First-principles data

CrGaAl2 (I4/mmm), Ti substituting for Cr, 1 in 8 by r2SCAN meta-GGA (remark: doubtful) => net μ_spin per cell 2.092 μB
Al4CN2O (I-42m), neutral N-on-C antisite, 40-atom cell by AM05 (remark: doubtful) => net μ_spin per cell 0.397 μB, max. atomic spin moment ms 0.003 μB
calcium sulfate (P6_422, No. 181), Y(Ca) center, sublattice concentration 1/6 by DFT-LDA (remark: doubtful: the moment doesn't fit the electron count, so bands are partly filled on this k-mesh) => net μ_spin per cell 0.891 μB, max. atomic spin moment ms 0.772 μB
KInTe2 (I4/mcm, No. 140), neutral Te(In) center, calculated in a cell of 32 atoms by HSE12 => net μ_spin per cell 1 μB, max. atomic spin moment ms 0.314 μB
H2MnAsO5 (C2/c, No. 15), neutral Li(i) center, calculated in a cell of 36 atoms by DFT (PBEsol) (remark: not the ground state) => net μ_spin per cell 17 μB, max. atomic spin moment ms 3.731 μB
GeSb2Te4 (R3m), V substituting for Sb (site 2 of 2), 1 in 8 by r2SCAN+rVV10 (remark: doubtful: the moment doesn't fit the electron count, so bands are partly filled on this k-mesh) => net μ_spin per cell 2.223 μB, max. atomic spin moment ms 2.549 μB
Be2La2O5 (C2/c), neutral H interstitial, 36-atom cell by DFT (PBEsol) => net μ_spin per cell 0.990 μB, max. atomic spin moment ms 0.123 μB
In5Ga3Se8 (P3m1, No. 156), Si(In) center (site 5 of 5), sublattice concentration 1/15 by rVV10 (remark: doubtful) => net μ_spin per cell 0.240 μB, max. atomic spin moment ms 0.035 μB
YScO2 (R-3m), neutral O interstitial, 28-atom cell by MS-B86bl (remark: doubtful) => net μ_spin per cell 0.106 μB, max. atomic spin moment ms 0.018 μB
gadolinium tantalate (P2/c, No. 13), Hf(Ta) center, 12.5% Hf substitution by DFT (PBEsol) => net μ_spin per cell 55 μB, max. atomic spin moment ms 6.864 μB
SnGe2N4 (I-42d, No. 122), In(Sn) center, sublattice concentration 1/4 by mBEEF => net μ_spin per cell 1 μB, max. atomic spin moment ms 0.081 μB
zinc-blende MgSe (F-43m), Hf substituting for Mg, 1 in 27 by HSE06 hybrid DFT => net μ_spin per cell 2 μB, max. atomic spin moment ms 0.997 μB